DFT results

Compound	Symmetry	Method	Result
YbRu$_2$P$_2$	No. 139	r²SCAN	mean Bader charge (Yb) 1.48 e; mean Bader charge (Ru) -0.27 e; mean Bader charge (P) -0.47 e
Ta2FePd	P4/mmm	r²SCAN	mean Bader charge (Ta) 0.83 e; mean Bader charge (Fe) -0.72 e; mean Bader charge (Pd) -0.94 e
Hf$_2$Fe	No. 140	r²SCAN	mean Bader charge (Hf) 0.91 e; mean Bader charge (Fe) -1.83 e
SrLa$_3$Pt$_8$	No. 160	r²SCAN	mean Bader charge (Sr) 1.34 e; mean Bader charge (La) 1.55 e; mean Bader charge (Pt) -0.75 e
MnFeTe$_2$	No. 115	r2SCAN+rVV10	mean Bader charge (Mn) 0.81 e; mean Bader charge (Fe) 0.56 e; mean Bader charge (Te) -0.68 e
Rb$_2$NiPt$_2$S$_4$	No. 69	r2SCAN+rVV10	mean Bader charge (Rb) 0.83 e; mean Bader charge (Ni) 0.53 e; mean Bader charge (Pt) 0.11 e; mean Bader charge (S) -0.60 e
LaMgAgSn2	I-4m2	r²SCAN	mean Bader charge (La) 1.47 e; mean Bader charge (Mg) 1.52 e; mean Bader charge (Ag) -0.61 e; mean Bader charge (Sn) -1.19 e
C$_3$H$_2$O$_4$	No. 92	r2SCAN+rVV10	mean Bader charge (C) 1.47 e; mean Bader charge (H) 0.14 e; mean Bader charge (O) -1.17 e
Ti$_3$Ni$_{12}$Ga	No. 187	r²SCAN	mean Bader charge (Ti) 1.45 e; mean Bader charge (Ni) -0.40 e; mean Bader charge (Ga) 0.49 e
BaMg4Ga	Pmma	r²SCAN	mean Bader charge (Ba) 1.04 e; mean Bader charge (Mg) 0.64 e; mean Bader charge (Ga) -3.58 e
Ag$_2$PbGaF$_8$	No. 10	r²SCAN	mean Bader charge (Ag) 1.06 e; mean Bader charge (Pb) 1.63 e; mean Bader charge (Ga) 2.19 e; mean Bader charge (F) -0.74 e
Ca$_5$P$_3$	No. 193	r²SCAN	mean Bader charge (Ca) 1.35 e; mean Bader charge (P) -2.13 e
CaHf$_4$N$_5$	No. 166	r²SCAN	mean Bader charge (Ca) 1.39 e; mean Bader charge (Hf) 2.12 e; mean Bader charge (N) -1.97 e
Ba$_2$InGa$_4$Al$_3$	No. 115	r²SCAN	mean Bader charge (Ba) 1.19 e; mean Bader charge (In) -0.13 e; mean Bader charge (Ga) -1.08 e; mean Bader charge (Al) 0.69 e
TaSeS$_2$	No. 62	r²SCAN	mean Bader charge (Ta) 2.06 e; mean Bader charge (Se) -0.44 e; mean Bader charge (S) -0.81 e
La$_4$MgNi$_2$	No. 9	r²SCAN	mean Bader charge (La) 0.84 e; mean Bader charge (Mg) 0.16 e; mean Bader charge (Ni) -1.76 e
HfNbSb	Pmmn	r²SCAN	mean Bader charge (Hf) 1.23 e; mean Bader charge (Nb) 0.35 e; mean Bader charge (Sb) -1.58 e
C$_{24}$H$_{30}$N$_2$O$_6$	No. 1	r2SCAN+rVV10	mean Bader charge (C) 0.30 e; mean Bader charge (H) 0.08 e; mean Bader charge (O) -1.20 e; mean Bader charge (N) -1.28 e
Ta$_2$Cr$_3$Mn	No. 166	r²SCAN	mean Bader charge (Ta) 0.70 e; mean Bader charge (Cr) -0.29 e; mean Bader charge (Mn) -0.52 e
CsAcNb$_2$O$_7$	No. 123	r²SCAN	mean Bader charge (Cs) 0.90 e; mean Bader charge (Ac) 2.31 e; mean Bader charge (Nb) 2.83 e; mean Bader charge (O) -1.27 e
Sn4As2P	I-42m	r2SCAN+rVV10	mean Bader charge (Sn) 0.57 e; mean Bader charge (As) -0.70 e; mean Bader charge (P) -0.90 e
Sr$_3$Sn$_2$N$_2$	No. 11	r2SCAN+rVV10	mean Bader charge (Sr) 1.41 e; mean Bader charge (Sn) -0.33 e; mean Bader charge (N) -1.79 e
Ti$_3$CrRh$_2$	No. 123	r²SCAN	mean Bader charge (Ti) 1.28 e; mean Bader charge (Cr) -0.86 e; mean Bader charge (Rh) -1.49 e
Rb$_4$Ga$_2$S$_5$	No. 2	r2SCAN+rVV10	mean Bader charge (Rb) 0.81 e; mean Bader charge (Ga) 1.28 e; mean Bader charge (S) -1.16 e
C$_{20}$H$_{14}$CdO$_{10}$	No. 2	r2SCAN+rVV10	mean Bader charge (Cd) 1.44 e; mean Bader charge (H) 0.26 e; mean Bader charge (C) 0.37 e; mean Bader charge (O) -1.24 e
Sc4Co2RhGa	R-3m	r²SCAN	mean Bader charge (Sc) 1.49 e; mean Bader charge (Co) -1.19 e; mean Bader charge (Rh) -2.09 e; mean Bader charge (Ga) -1.49 e
Th$_4$AmO$_{10}$	No. 139	r²SCAN	mean Bader charge (Th) 2.77 e; mean Bader charge (Am) 2.37 e; mean Bader charge (O) -1.35 e
Cs$_2$Ga$_2$TeS$_3$	No. 8	r2SCAN+rVV10	mean Bader charge (Cs) 0.83 e; mean Bader charge (Ga) 1.15 e; mean Bader charge (Te) -0.78 e; mean Bader charge (S) -1.06 e
phenakite-type FLiBe	-	r²SCAN	mean Bader charge (Li) 0.91 e; mean Bader charge (Be) 1.78 e; mean Bader charge (F) -0.90 e
Y6SnP3S2	C2/m	r²SCAN	mean Bader charge (Y) 1.80 e; mean Bader charge (Sn) -1.77 e; mean Bader charge (P) -1.97 e; mean Bader charge (S) -1.55 e
CsRb$_2$MoCl$_6$	No. 59	r2SCAN+U+rVV10	mean Bader charge (Cs) 0.88 e; mean Bader charge (Rb) 0.88 e; mean Bader charge (Mo) 1.75 e; mean Bader charge (Cl) -0.73 e
MgNiIrSn	No. 119	r²SCAN	mean Bader charge (Mg) 1.62 e; mean Bader charge (Ni) -0.35 e; mean Bader charge (Ir) -1.70 e; mean Bader charge (Sn) 0.43 e